Computed values

At the transition-state theory on r²SCAN+rVV10 level, the reaction Ge-H* + Si2H6 → Ge-SiH3* + SiH4 on Si0.5Ge0.5(100)-(2×1) with the dangling bond of each dimer atom saturated by one H (lateral cell area 1.22 nm², under 10 Pa of gas) (remark: this method missed its lab check on sticking probabilities; one random arrangement of the alloy; with estimated vibrations) shows a log10(r_net / s⁻¹) per site at 150 °C, competing reactions neglected of -20.0, a log10(r_net / s⁻¹) per site at 250 °C, competing reactions neglected of -16.0, a log10(r_net / s⁻¹) per site at 350 °C, competing reactions neglected of -13.2 and a log10(r_net / s⁻¹) per site at 450 °C, competing reactions neglected of -11.2.